DFT results

| compound | system | functional | energy of the S = 1 state relative to the broken-symmetry S = 0 state [kJ/mol] | energy of the S = 0 state relative to the broken-symmetry S = 0 state [kJ/mol] |
|---|---|---|---|---|
| gaseous Al2Cu2(OiPr)10 | from the crystal with space group P21/c, 2 formula units per primitive cell, an ordered model of a disordered crystal | r²SCAN on an unrelaxed geometry taken from a crystal | 4.0 | 47 |